At the r²SCAN+rVV10 level, AlB2N3 in Fmm2 shows a longest Al–neighbour distance in the first coordination sphere of 1.791 Å.
At the DFT-PBEsol level, InGa2AlP4 in Amm2 (-1% biaxial strain in the (100) plane) shows a longest Al–neighbour distance in the first coordination sphere of 2.401 Å and a relative change in the (100) interplanar spacing of 0.649 %.
According to DFT-PBE, AlPO4 in P21 (-1.5% biaxial strain in the (010) plane) has a longest Al–neighbour distance in the first coordination sphere of 1.757 Å and a relative change in the (010) interplanar spacing of 0.131 %.
At the DFT (LDA) level, Ta4NiAl11 in C222 ((001) in-plane biaxial strain of +1%) shows a longest Al–neighbour distance in the first coordination sphere of 2.914 Å and a relative change in the (001) interplanar spacing of -0.300 %.